First-principles data

- monolayer of PtSe₂ atop a polar Al₂Se₃ monolayer isostructural with α-In₂Se₃, 1×1 overlayer on a 1×1 polar substrate strained to fit, tetrahedral side up, substrate P↑ (toward PtSe₂): r2SCAN+rVV10 (remark: not checked against measurements) conduction band edge difference (PtSe₂ minus polar layer) -1.376 eV, PtSe₂ conduction band edge position versus the vacuum level outside the polar layer's bottom surface -6.177 eV